Simulation summary

Calculations on monoclinic Ba₃Fe₂O₆ (#14) with HSE06 yield a calculated band gap of 4.46 eV.
Calculations on YPdGa3 (Pm-3m) with r2SCAN+rVV10 yield a calculated band gap of 0.00 eV.
Calculations on cubic titanium trialuminide with r²SCAN yield a calculated band gap of 0.00 eV. As measured, TiAl3 (phase not stated) has a band gap of 0 eV (metallic, no gap).
With HSE06, we obtain for orthorhombic Ba₂TaO₅ (#62) a calculated band gap of 2.25 eV.
Calculations on tetragonal AISe with DD-RSH-CAM with spin-orbit coupling yield a calculated band gap of 1.23 eV. Experimentally, it has a band gap of 1.23 eV (chalcopyrite).
With HSE06, we obtain for monoclinic SrZrGe₂O₇ (#14) a calculated band gap of 5.76 eV.
Calculations on tetragonal CsNaTe (#129) with HSE06 yield a calculated band gap of 2.81 eV.
With r2SCAN+D4, we obtain for AgAlP2S6 (C2) a calculated band gap of 2.20 eV.
With G0W0 with spin-orbit coupling, we obtain for tetragonal CdBeTe₂ (#122) a calculated band gap of 2.76 eV.
Calculations on Ti(CO3)2 (Pa-3) with HSE06 yield a calculated band gap of 3.88 eV.
With HSE06, we obtain for rhombohedral HgCdO₂ (#166) a calculated band gap of 1.99 eV.
With G0W0 with spin-orbit coupling, we obtain for monoclinic perovskite bismuth scandium oxide a calculated band gap of 3.96 eV.
With HSE06, we obtain for orthorhombic diantimony triselenide a calculated band gap of 1.41 eV. Experimentally, it has a band gap of 1.2 eV (orthorhombic).
With r²SCAN, we obtain for YAgSnSb (P4/nmm) a calculated band gap of 0.00 eV.
With r²SCAN, we obtain for cubic V₆SnAs (#200) a calculated band gap of 0.00 eV.
With HSE06, we obtain for Hf2ZrGeO8 (I-42m) a calculated band gap of 6.04 eV.